Simulation summary

clean Ge(100)-p(2×2) buckled-dimer surface after addition of 3.1 HF per nm², recoil ejection of GeF from the surface, GeF recoiling as a unit along the outward normal, bound to the surface by 3 Ge–Ge bonds, its Ge initially 1.66 Å below the uppermost atom, 1.28 nm² supercell at 0 K
functional: RPBE on r²SCAN geometries
remark: the same calculation in r2SCAN missed its lab check on differences between elements' cohesive energies
frozen-geometry removal energy E_rem of neutral GeF: 4.10 eV

(Zn, Ge)-codoped w-AlN with Zn on 8.33% and Ge on 8.33% of cation sites, stress-free, one Al₄₀Zn₄Ge₄N₄₈ SQS, homogeneous ferroelectric reversal along the path through the layered-hexagonal nonpolar reference
functional: DFT (PBEsol)
remark: not checked against measurements
activation barrier for ferroelectric switching: 235.5 meV per formula unit
total energy change on polarization reversal with the dopant configuration frozen: 1.8 meV per formula unit
half of the polarisation reversal 2P_s along the c-axis: 134.5 μC cm⁻²

non-crystalline In-Zn oxide of metal composition In:Zn = 5:1, Zn atom (neighbours O at 1.91, 1.91, 2.04 and 2.09 Å; nearest metal Zn at 2.68 Å), pristine, quenched model 3
functional: LAK ΔSCF on r²SCAN geometries
remark: not checked against measurements; a learned potential made the glass
EB(Zn 2p) − ⟨EB(Zn 2p, defect-free film)⟩: -0.16 eV

aniline adsorbed on bare GaP(110), coverage 0.80 per nm², intact
functional: r²SCAN+rVV10
Q_Bader(adsorbate), net: 0.09 e
vacuum energy level shift on adsorption: -0.71 eV

surface reaction NH₃(ads) + I(ads) → NH₂(ads) + HI(ads) on Si-terminated HfSi(210) (lattice parameters b < c < a)
functional: r²SCAN+rVV10//rev-vdW-DF2
remark: the same calculation in rev-vdW-DF2 missed its lab check; a lower minimum lies just before the saddle
activation energy Ea (reference: reactants adsorbed separately): 1.89 eV

amorphous In-Ga oxide (In:Ga = 3:1), In atom (bonded to 6 O; 3.15 Å from the defect) at interstitial H (charge -1; as a hydroxyl; nearest metals In at 2.6 Å, In at 2.6 Å, In at 2.7 Å, In at 2.7 Å and In at 3.1 Å)
functional: r2SCAN meta-GGA
remark: not checked against measurements; a learned potential made the glass; metals trap two of the electrons, and in HSE06 such forms are almost never as stable as charge +1; includes a lasting rearrangement of the glass; without the cell's charged background, about 0.2 eV higher per unit of positive charge; with the core hole its sign may differ
In 1s binding energy shift in the initial-state approximation, relative to the In mean in the pristine film: 0.02 eV
In 1s binding energy shift without final-state effects, relative to the same atom in the absence of the defect: 0.04 eV

NbSi₂ (space group No. 180), niobium diffusion via vacancies, matrix self-diffusion
functional: RPBE on r²SCAN geometries
remark: not checked against measurements; an upper bound; activation energies built on it missed their lab check
energy barrier for migration parallel to [001]: 4.50 eV
Em (3D), upper bound: 4.73 eV

amorphous multicomponent oxide with In, Ga and Zn cations in a mole ratio of 1:3:2, Ga atom (neighbours O at 1.81, 1.89, 1.89, 1.92 and 2.35 Å; nearest metal Zn at 2.76 Å), pristine, quenched model 6
functional: HSE06 ΔSCF on r²SCAN geometries
remark: not checked against measurements; a learned potential made the glass
EB(Ga 2p) − ⟨EB(Ga 2p, defect-free film)⟩: -0.33 eV

Ag solute atom at the [1-10]-axis Σ3 symmetric tilt CSL boundary on the (111) plane of bcc W, solute coverage of one atom per 0.70 nm²
functional: RPBE
remark: only its sign in r2SCAN was checked against measurements
change in ideal work of separation per segregant atom, Rice-Wang thermodynamic model, segregant at its most favourable site on either fracture surface (negative if embrittling): -1.66 eV

amorphous multicomponent oxide with In, Ga and Zn cations in a mole ratio of 5:1:6, Zn atom (bonded to 4 O; 3.57 Å from the defect) at interstitial H (charge -1; as H on metal; nearest metals Zn at 1.7 Å, Zn at 1.8 Å, Zn at 2.9 Å, Zn at 2.9 Å and In at 3.1 Å)
functional: r2SCAN meta-GGA
remark: such values missed their lab check; a learned potential made the glass; usually not the lowest form at this charge
zinc-67 quadrupolar coupling C_Q: 27.8 MHz
asymmetry parameter η of the electric field gradient tensor: 0.63

non-crystalline In-Ga oxide of metal composition In:Ga = 1:2, O atom (bonded to 2 In and 2 Ga; 2.81 Å from the defect) at an O vacancy (charge 0; the missing O was bonded to 2 In and 1 Ga; nearest metals Ga at 1.5 Å, In at 1.8 Å, In at 2.3 Å, Ga at 3.4 Å and Ga at 3.4 Å)
functional: HSE06 on r²SCAN geometries
remark: such values missed their lab check; a learned potential made the glass
¹⁷O QCC (C_Q): 5.51 MHz

α-cristobalite SiO₂(101) with 4.9 Q3 silanols (single Si-OH) per nm², reaction O-H* + VCl4 → O-VCl3* + HCl (first ligand exchange), periodic surface cell, 1.63 nm²
functional: RPBE//r²SCAN+rVV10
remark: not checked against measurements
adsorption energy of the reactant before it reacts (negative values mean binding): 0.24 eV
ΔE_rxn from the separated reactants to the separated products: 0.32 eV
reaction energy at the most stable site found, from separated reactants to separated products: 0.50 eV
reaction energy ΔE, separated reactants → adsorbed products (before desorption): 0.57 eV
desorption energy of the gas-phase product: -0.24 eV

MgO(100) clean surface, reaction Si2Cl6 → SiCl3* + SiCl3* (dissociative adsorption; SiCl3 = trichlorosilyl), periodic surface cell, 1.41 nm²
functional: RPBE//r²SCAN+rVV10
remark: r2SCAN+rVV10 missed its lab check on barriers
energy barrier measured from the start of the path: 1.11 eV
apparent barrier referenced to separated reactants: 1.57 eV
reverse barrier (from the adsorbed state): 1.57 eV
overall energy barrier (largest rise from any state to a later one): 1.57 eV

the reactant complex of the gas-phase protolysis RuCl2(CO)3 + HI → RuClI(CO)3 + HCl, singlet
functional: ωB97X-D3(BJ)
S_rel (298 K, 1 bar, separated reactants as zero): -136.3 J/(mol K)
net Hirshfeld charge on the first reactant moiety: -0.25 e

Tl-substituted GaP (F-43m, 3.12% Tl occupancy on the Ga site, 7.7×10²⁰ cm⁻³), periodic dopants in the neutral charge state, lattice vectors of the r2SCAN-relaxed undoped host, spin-orbit effects omitted
functional: LAK on r²SCAN geometries
remark: not checked against measurements
free-carrier-to-dopant ratio n_free/N_dop (carriers in host bands): 0.00

non-crystalline In-Ga oxide of metal composition In:Ga = 1:5, O atom (bonded to 3 Ga; 2.67 Å from the defect) at an O vacancy (charge +2; the missing O was bonded to 3 Ga; nearest metals Ga at 2.1 Å, Ga at 2.5 Å, Ga at 2.8 Å, Ga at 3.1 Å and Ga at 3.2 Å)
functional: HSE06 on r²SCAN geometries
remark: such values missed their lab check; a learned potential made the glass
¹⁷O QCC (C_Q): 6.00 MHz